Relaxed structures from a DFT study of N on O's site next to Y on Zr's site in HfZrO4 (Pc); polar orthorhombic phase, Hf and Zr in alternate (001) planes, on the O site with 2 Hf and 1 Zr at a mean 2.11 Å

They can include metastable forms, forms that only their symmetry keeps from distorting, and reference structures, such as a clean host or a free molecule. Many lattices were held, and may come from another functional. Learned potentials proposed many of the starting structures, and made any amorphous part.

A supercell with the defect (24 Hf, 1 N, 95 O, 1 Y and 23 Zr atoms, charge +1, net moment 1 μB), relaxed in HSE06:
144
Lattice="-5.2731 -10.1022 5.0861 -5.25 5.0511 -10.1482 5.2808 -5.0511 -10.1641" pbc="T T T"
Y -0.069 -1.169 -17.798
O -1.352 -4.953 -16.551
O -1.357 0.24 -16.44
O -2.499 -2.742 -16.013
N -1.185 -2.452 -15.804
Hf -2.423 -6.221 -15.227
Hf 0.27 -4.031 -15.218
Hf -2.457 -0.861 -15.088
O -3.835 -5.226 -13.97
O -1.194 -4.865 -13.972
O -3.845 -0.069 -13.869
O -1.156 0.254 -13.923
O -4.474 -2.809 -13.562
O 0.707 -2.879 -13.471
O -4.553 -7.925 -13.407
O -1.915 -7.222 -13.438
O -1.942 -2.085 -13.336
Zr -2.75 -8.908 -12.664
Zr -0.145 -6.259 -12.668
Zr 2.489 -3.866 -12.691
Zr -2.768 -3.84 -12.69
Zr -0.134 -1.198 -12.66
Zr -5.403 -6.269 -12.638
Zr -2.77 1.272 -12.594
O -1.377 -9.907 -11.39
O -4.035 -5.201 -11.42
O 1.231 -5.23 -11.417
O -1.399 -4.863 -11.416
O 3.869 -4.855 -11.44
O -4.039 -0.166 -11.382
O -1.398 0.189 -11.389
O -3.957 -10.223 -11.343
O -3.344 -7.845 -10.884
O -0.707 -7.248 -10.869
O 1.916 -2.86 -10.892
O -3.365 -2.843 -10.899
O -5.984 -2.225 -10.903
O -0.696 -2.205 -10.857
O -3.35 2.232 -10.852
O -5.964 -7.219 -10.83
Hf 2.831 -6.227 -10.162
Hf -2.443 -1.186 -10.157
Hf -2.454 -11.265 -10.141
Hf -5.025 -8.886 -10.128
Hf 0.194 -8.931 -10.145
Hf -2.432 -6.203 -10.141
Hf -5.083 -3.891 -10.142
Hf 0.188 -3.888 -10.143
Hf -5.08 1.182 -10.144
O -3.823 -10.28 -8.851
O -1.183 -9.929 -8.868
O 1.424 -5.259 -8.877
O -3.816 -5.242 -8.893
O -6.458 -4.87 -8.882
O -1.19 -4.871 -8.888
O 4.007 -4.801 -8.944
O -3.821 -0.261 -8.883
O -6.456 0.123 -8.931
O -1.199 0.185 -8.89
O 3.349 -7.309 -8.469
O 0.729 -2.878 -8.355
O -7.173 -2.203 -8.377
O -1.913 -2.196 -8.354
O -4.523 2.045 -8.386
O -1.923 -12.28 -8.337
O 0.761 -7.95 -8.314
O -4.527 -7.903 -8.327
O -7.19 -7.195 -8.319
O -1.891 -7.238 -8.349
O -4.548 -2.922 -8.335
Zr 2.571 -9.004 -7.767
Zr -0.146 -11.287 -7.589
Zr -2.778 -8.916 -7.59
Zr -0.134 -6.256 -7.625
Zr -5.407 -6.217 -7.604
Zr -8.055 -3.859 -7.607
Zr -2.765 -3.884 -7.604
Zr 2.494 -3.876 -7.629
Zr -5.394 -1.235 -7.624
Zr -0.154 -1.183 -7.627
Zr -2.795 1.166 -7.644
O -4.051 -10.28 -6.305
O 1.234 -10.075 -6.337
O -1.443 -9.946 -6.304
O 1.247 -5.257 -6.288
O -9.301 -5.205 -6.321
O -4.023 -5.25 -6.33
O -1.382 -4.899 -6.333
O -6.663 -4.846 -6.321
O -3.985 -0.245 -6.335
O -1.407 0.183 -6.332
O -0.714 -12.267 -5.771
O -3.315 -7.912 -5.775
O -0.597 -7.289 -5.811
O -5.983 -7.248 -5.8
O -3.331 -2.885 -5.788
O 1.927 -2.878 -5.774
O -8.652 -2.773 -5.84
O -5.969 -2.214 -5.776
O -0.717 -2.201 -5.817
O -3.526 2.266 -5.842
Hf 0.176 -13.963 -5.068
Hf -2.488 -11.306 -5.051
Hf -5.085 -8.918 -5.062
Hf -7.691 -6.192 -5.054
Hf -2.425 -6.23 -5.06
Hf -5.062 -3.885 -5.064
Hf 0.172 -3.841 -5.054
Hf -2.423 -1.206 -5.081
Hf 0.047 -9.015 -4.994
O -3.846 -10.285 -3.797
O -1.229 -9.952 -3.776
O -9.037 -5.156 -3.833
O -3.798 -5.246 -3.81
O -6.43 -4.878 -3.791
O -1.179 -4.891 -3.813
O -3.832 -0.216 -3.806
O -1.217 0.181 -3.82
O -4.564 -7.921 -3.266
O -1.887 -7.275 -3.297
O -7.206 -7.222 -3.264
O -4.565 -2.882 -3.261
O 0.703 -2.815 -3.277
O -1.921 -2.193 -3.288
O -1.945 -12.27 -3.236
Zr -2.816 -8.924 -2.513
Zr -5.428 -6.245 -2.513
Zr -0.147 -6.232 -2.521
Zr -2.789 -3.865 -2.529
Zr -0.16 -1.156 -2.529
O -4.056 -5.241 -1.252
O -1.429 -4.896 -1.278
O -4.059 -10.299 -1.248
O -1.432 -9.919 -1.246
O -3.397 -7.91 -0.74
O -6.056 -7.272 -0.721
O -3.371 -2.863 -0.726
O -0.726 -2.195 -0.749
Hf -2.471 -11.275 0.017
Hf -5.115 -8.935 0.009
Hf -2.461 -6.262 -0.032
O -3.841 -5.288 1.245
O -3.845 -10.257 1.264
O -4.589 -7.913 1.804
